Computed values

We ran all-electron r2SCAN ΔSCF on r2SCAN+rVV10 geometries on an F atom (bonded to C; one of 2 alike) of gaseous carbonyl fluoride (COF2) (isolated molecule) and found that its F 1s binding energy shift relative to F bonded to H in gas-phase HF is 1.23 eV.